the gas-phase oxygen transfer IrCl(CO)3 + N2O → IrOCl(CO)3 + N2 / ωB97M-V//ωB97X-D3(BJ) / Eckart tunneling factor at the highest transition state (100 °C) 1.3 / Eckart tunneling factor at the highest transition state (200 °C) 1.2 / Eckart tunneling factor at the highest transition state (300 °C) 1.1 / Eckart tunneling factor at the highest transition state (400 °C) 1.1
gas-phase abstraction Ti(CH3)2Cp2 + H → Ti(CH2)(CH3)Cp2 + H2 / ωB97M-V//ωB97X-D3(BJ) / Eckart tunneling factor at the highest transition state (100 °C) 3.2 / Eckart tunneling factor at the highest transition state (200 °C) 2.1 / Eckart tunneling factor at the highest transition state (300 °C) 1.6 / Eckart tunneling factor at the highest transition state (400 °C) 1.4
the gas-phase oxidative addition IrH(PF3)3 + SiH2Cl2 → IrH(SiH2Cl)Cl(PF3)3 / ωB97M-V//ωB97X-D3(BJ) / Eckart tunneling factor at the highest transition state (100 °C) 1 / Eckart tunneling factor at the highest transition state (200 °C) 1 / Eckart tunneling factor at the highest transition state (300 °C) 1 / Eckart tunneling factor at the highest transition state (400 °C) 1
abstraction SiH(CH3)3(g) + CH3(g) → SiH(CH2)(CH3)2(g) + CH4(g) / ωB97M-V//ωB97X-D3(BJ) / Eckart tunneling factor at the highest transition state (100 °C) 13 / Eckart tunneling factor at the highest transition state (200 °C) 4.3 / Eckart tunneling factor at the highest transition state (300 °C) 2.6 / Eckart tunneling factor at the highest transition state (400 °C) 2
gas-phase insertion NbH3Cp2 + SiF2 → NbH2(SiHF2)Cp2 / ωB97M-V//ωB97X-D3(BJ) / Eckart tunneling factor at the highest transition state (100 °C) 1 / Eckart tunneling factor at the highest transition state (200 °C) 1 / Eckart tunneling factor at the highest transition state (300 °C) 1 / Eckart tunneling factor at the highest transition state (400 °C) 1
RhH(PF3)4 + HCl → RhCl(PF3)4 + H2 (gas-phase protonolysis) / ωB97M-V//ωB97X-D3(BJ) / Eckart tunneling factor at the highest transition state (100 °C) 1.2 / Eckart tunneling factor at the highest transition state (200 °C) 1.1 / Eckart tunneling factor at the highest transition state (300 °C) 1.1 / Eckart tunneling factor at the highest transition state (400 °C) 1.1
abstraction W(CH3)6(g) + NH2(g) → W(CH2)(CH3)5(g) + NH3(g) / ωB97M-V//ωB97X-D3(BJ) / Eckart tunneling factor at the highest transition state (100 °C) 5.4 / Eckart tunneling factor at the highest transition state (200 °C) 2.9 / Eckart tunneling factor at the highest transition state (300 °C) 2.1 / Eckart tunneling factor at the highest transition state (400 °C) 1.7
gas-phase protolysis MgCp2 + HI → MgCpI + CpH / ωB97M-V//ωB97X-D3(BJ) / Eckart tunneling factor at the highest transition state (100 °C) 1 / Eckart tunneling factor at the highest transition state (200 °C) 1 / Eckart tunneling factor at the highest transition state (300 °C) 1 / Eckart tunneling factor at the highest transition state (400 °C) 1
vapor-phase ligand metathesis of HfH3(CH3O) with SiH4 giving HfH4 and SiH3OCH3 / ωB97M-V//ωB97X-D3(BJ) / Eckart tunneling factor at the highest transition state (100 °C) 1 / Eckart tunneling factor at the highest transition state (200 °C) 1 / Eckart tunneling factor at the highest transition state (300 °C) 1 / Eckart tunneling factor at the highest transition state (400 °C) 1
SiH2IOCH3 + CH3OH → SiH2(OCH3)2 + HI (gas-phase protonolysis) / ωB97M-V//ωB97X-D3(BJ) / Eckart tunneling factor at the highest transition state (100 °C) 1 / Eckart tunneling factor at the highest transition state (200 °C) 1 / Eckart tunneling factor at the highest transition state (300 °C) 1 / Eckart tunneling factor at the highest transition state (400 °C) 1
gas-phase silylation Cu(iPr-amd) + SiHCl3 → Cu(SiCl3) + HiPr-amd, HiPr-amd: N,N'-diisopropylacetamidine, iPr-amd: N,N'-diisopropylacetamidinate / ωB97M-V//ωB97X-D3(BJ) / Eckart tunneling factor at the highest transition state (100 °C) 1 / Eckart tunneling factor at the highest transition state (200 °C) 1 / Eckart tunneling factor at the highest transition state (300 °C) 1 / Eckart tunneling factor at the highest transition state (400 °C) 1
gas-phase ligand exchange Ta((CH3)3CN)(N(CH3)2)3 + SiH2I2 → Ta((CH3)3CN)(N(CH3)2)2I + SiH2IN(CH3)2 / ωB97M-V//ωB97X-D3(BJ) / Eckart tunneling factor at the highest transition state (100 °C) 1 / Eckart tunneling factor at the highest transition state (200 °C) 1 / Eckart tunneling factor at the highest transition state (300 °C) 1 / Eckart tunneling factor at the highest transition state (400 °C) 1
abstraction SnCl4(g) + GeH3(g) → SnCl3(g) + GeH3Cl(g) / ωB97M-V//ωB97X-D3(BJ) / Eckart tunneling factor at the highest transition state (100 °C) 1.1 / Eckart tunneling factor at the highest transition state (200 °C) 1 / Eckart tunneling factor at the highest transition state (300 °C) 1 / Eckart tunneling factor at the highest transition state (400 °C) 1
B(CH3)3 + CH3CH2OH → B(CH3)2(OCH2CH3) + CH4 (gas-phase protonolysis) / ωB97M-V//ωB97X-D3(BJ) / Eckart tunneling factor at the highest transition state (100 °C) 4.5 / Eckart tunneling factor at the highest transition state (200 °C) 2.3 / Eckart tunneling factor at the highest transition state (300 °C) 1.7 / Eckart tunneling factor at the highest transition state (400 °C) 1.5
HfFI3 + HI → HfI4 + HF (gas-phase protonolysis) / ωB97M-V//ωB97X-D3(BJ) / Eckart tunneling factor at the highest transition state (100 °C) 1.4 / Eckart tunneling factor at the highest transition state (200 °C) 1.2 / Eckart tunneling factor at the highest transition state (300 °C) 1.1 / Eckart tunneling factor at the highest transition state (400 °C) 1.1
vapor-phase protolysis VOCl3 + HN(CH3)2 -> VO(N(CH3)2)Cl2 + HCl / ωB97M-V//ωB97X-D3(BJ) / Eckart tunneling factor at the highest transition state (100 °C) 1.9 / Eckart tunneling factor at the highest transition state (200 °C) 1.5 / Eckart tunneling factor at the highest transition state (300 °C) 1.3 / Eckart tunneling factor at the highest transition state (400 °C) 1.2